Crystal & Symmetry & Case & Functional & Remark & Result & experiment \\
\hline
In3P2Sb & P3m1, trigonal & (11-20) face, t_film = 8.6 Å & revPBE & doubtful: it includes the strain energy of another functional's geometry & surface energy 0.34 J/m² & - \\
CdI2-type PtSe2 & - & two-dimensional structure, 2-layer stack & vdW-DF-cx & - & ionization energy 4.92 eV & - \\
PtCuAl2 & P4/mmm, tetragonal & neutral Pt-site vacancy, cell size N_atoms = 32 & DFT (PBEsol) & - & mean outward shift of the defect site's first shell of neighbours -0.022 Å; largest shift of a host atom 0.199 Å & - \\
Li2ZrN2 & P-3m1 & (10-11) surface, 5.0 Å film & DFT (PBE) & doubtful: it includes the strain energy of another functional's geometry & surface energy 1.25 J/m² & - \\
TiHfCN & R3m, rhombohedral & neutral C on the N site, 28-site supercell, all Δμ = 0 relative to the elemental phases & PET-OMat-S (machine-learned potential) & - & formation energy 1.73 eV & - \\
Mg2Pt3O8 & R-3m, rhombohedral & - & DFT (PBE) & - & hole mass (harmonic mean over directions) 1.905 m_e & - \\
Al3BN4 & - & sheet & DFT (PBEsol) & - & mean distance to the nearest neighbour 1.619 Å; height between the outermost atoms 0.000 Å; lattice constant a 5.935 Å; mean distance from B to its 3 nearest neighbours 1.515 Å; mean distance from Al to its 3 nearest neighbours 1.785 Å & - \\
TaMoS4 & Pm & sheet, 1 layer & r2SCAN+rVV10 & - & density of states within about 0.2 eV of the Fermi level 0.402 states/eV per atom & - \\
BiSbSe3 & C2/m, monoclinic & two-dimensional structure, 1L & hybrid DFT (HSE06) & - & electron affinity 4.67 eV & - \\
InS & P63/mmc & sheet, 2 layers & DFT (r2SCAN) & - & ionization energy 6.39 eV & - \\
NiSi2 & Fm-3m & neutral Ni vacancy, 24-atom cell & DFT (PBE) & - & mean outward shift of the defect site's first shell of neighbours -0.084 Å; largest shift of a host atom 0.157 Å & - \\
Zr2O2STe & P21, monoclinic & - & DFT (LDA) & - & electron effective mass 0.91 electron masses & - \\
MoAlB MAB phase & Cmcm & (001) surface, 6.2 Å film & DFT (PBE) & - & calculated band gap 0.00 eV & bulk MoAlB (Cmcm): band gap = 0 eV (metallic, no gap) \\
PbO & - & two-dimensional structure & DFT (PBE) & - & ionization energy 4.51 eV & - \\
hexagonal GaTe & P63/mmc, hexagonal & two-dimensional structure, 3-layer stack & rev-vdW-DF2 & - & ionization energy 4.96 eV & GaTe (C2/m): ionisation energy = 4.95 eV \\
NbWMo2S8 & Cm & - & PBE+D3(BJ) & - & mean spacing of the layers 5.869 Å & - \\